According to ωB97M-V without VV10//ωB97X-D3(BJ), gaseous RuH2(PF3)2 (name: dihydridobis(trifluorophosphine)ruthenium) (remark: not checked against measurements) has a mean static electronic polarizability of 13.1 Å³.
At the optB88-vdW//rev-vdW-DF2 level, the reaction AlH3(N(CH3)3)* → AlH3* + N(CH3)3* on Al-terminated θ-CuAl2(001) precovered with 1.1 dmap per nm² (1.83 nm² cell, dmap: 1-dimethylamino-2-propoxide) (remark: the same calculation in rev-vdW-DF2 missed its lab check on clean surfaces' barriers; the surface itself rearranges; no saddle was found on the path; the clean surface's cell may differ in width) shows an energy of the proposed path's top less that on the clean surface, both relative to the gas of -0.14 eV.
According to HSE06 hybrid DFT, Ti on Mo's site beside O on S's site in free-standing monolayer 2H-MoS2 (remark: not checked against measurements) has a binding energy (positive if they attract) (between neutral defects) of 0.44 eV.
According to scalar-relativistic r²SCAN, an isolated neutral H–As atom pair (lowest electronic state found, the interaction energy over the bare nuclei's repulsion) (remark: not checked against measurements) has a screening function (0.05 Å apart) of 0.678, a screening function (0.07 Å apart) of 0.596, a screening function (0.1 Å apart) of 0.500, a screening function (0.125 Å apart) of 0.437, a screening function (0.15 Å apart) of 0.384 and a screening function (0.2 Å apart) of 0.294.
According to r²SCAN with HSE06 band edges, interstitial As in diamond cubic Si [Fd-3m] (remark: a lower state may be missing) has a transition level above valence band (+1/0) of 0.54 eV, a transition level below conduction band (+1/0) of 0.61 eV, a transition level above valence band (0/-1) of 0.93 eV and a transition level below conduction band (0/-1) of 0.21 eV.
At the r2SCAN meta-GGA level, a free-standing 0.64 nm thick (0001) film of Ru [P63/mmc] (3 atomic layers) shows a density of states at the Fermi level of 0.922 states/(eV atom).
At the CCSD(T)//ωB97X-D3(BJ) level, the gas-phase dissociative electron attachment e⁻ + BH2(OEt) → BH(OEt)⁻ + H (remark: not checked against measurements) shows a thermochemical threshold energy at 0 K of 4.27 eV.
According to scalar-relativistic r²SCAN, an isolated pair of neutral O atoms (lowest electronic state found) has an energy of the next electron configuration found above the lowest (0.6 Å apart) of 0.71 eV.
According to PBEsol on HSE06 geometries, an aluminum-on-silicon substitution in α-quartz silicon dioxide (charge 0, spin 1/2, about C1 symmetry, nucleus: Al with 4 O at 1.69 to 1.83 Å, part of the defect, 1.83 Å from the atom with the most spin) (remark: HSE06, which gave the structure, may spread the hole too far) has a quadrupole coupling eQVzz/h of ²⁷Al of 12.2 MHz and a net spin on the atom (in its Voronoi cell) of -0.009 electrons.
According to r²SCAN+rVV10, MeSH adsorbed on β-Si3N4(0001) with 6.0 F and 6.0 NH per nm² (coverage 0.67 per nm², intact) has a net Bader charge on the adsorbate of 0.05 e and a vacuum level shift on adsorption of -0.24 eV.
At the r²SCAN + T-matrix and Boltzmann transport level, a manganese substitutional in carbon [Fd-3m] (charge +1, 2 unpaired electrons, no free-carrier scattering) (remark: this method missed its lab check on dopants that give free carriers; leaves out scattering by the defect's spin or reorientation) shows a lattice thermal conductivity at 300 K (1e17 defects/cm³) of 2320 W/(m K), a lattice thermal conductivity at 300 K (1e18 defects/cm³) of 2170 W/(m K), a lattice thermal conductivity at 300 K (1e19 defects/cm³) of 1530 W/(m K) and a lattice thermal conductivity at 300 K (1e20 defects/cm³) of 579 W/(m K).
According to harmonic transition-state theory on optB88-vdW//rev-vdW-DF2, the reaction CHNHC* → CNHC* + H* on Ni(111) (remark: the same calculation in rev-vdW-DF2 missed its lab check on barriers) has a log10 of the forward rate constant in s⁻¹ (200 °C) of 3.7, a log10 of the forward rate constant in s⁻¹ (300 °C) of 5.4, a log10 of the forward rate constant in s⁻¹ (400 °C) of 6.6 and a log10 of the backward rate constant in s⁻¹ (300 °C, per site at unit coverages) of 6.8.
According to HSE06 hybrid DFT, the indium self-interstitial in indium(III) phosphide (charge +2, spin 1/2, about Td symmetry, nucleus: P with 4 In at 2.54 to 2.57 Å, 6.46 Å from the atom with the most spin, mean of 12 alike) has a net spin on the atom (in its Voronoi cell) of 0.012 electrons, a net s spin on the atom (in its PAW sphere) of 0.001 electrons and a net p spin on the atom (in its PAW sphere) of 0.005 electrons.
At the r²SCAN+rVV10 level, w-ZnO:Be with Be at 16.7% of cation sites (stress-free, one quasi-random Zn40Be8O48 cell, single domain) (remark: not checked against measurements) shows a piezoelectric constant e33 of 1.21 C/m², a piezoelectric constant e31 of -0.62 C/m², a piezoelectric constant e15 of -0.48 C/m² and a piezoelectric constant e31,f of a clamped film of -1.20 C/m².
According to RPBE//rev-vdW-DF2, the reaction 86 TiAl(s) + [Al(N(CH3)2)3]2(g) → 44 TiAl2(s) + 6 Ti2N(s) + 18 TiH2(s) + 12 TiC(s) (remark: this method missed its lab check, putting depositions too far uphill) has an electronic reaction energy of -40.90 eV, a reaction free energy with each gas at 1 bar (200 °C) of -39.25 eV, a reaction free energy with each gas at 1 bar (300 °C) of -38.27 eV and a reaction free energy with each gas at 1 bar (400 °C) of -37.35 eV.
According to PBEsol on r²SCAN geometries, interstitial Co in amorphous CaMgSi2O6 (charge +3, Fermi level at mid-gap, mean over cells' lowest sites) (remark: not checked against measurements; a learned potential made the glass) has a solution energy (against bulk Co) of 3.64 eV and a solution energy (against a free Co atom) of -2.18 eV.